DFT (r2SCAN) gives Rh2Si on α-Ga2O3(11-20) an interface energy of 1.54 J/m².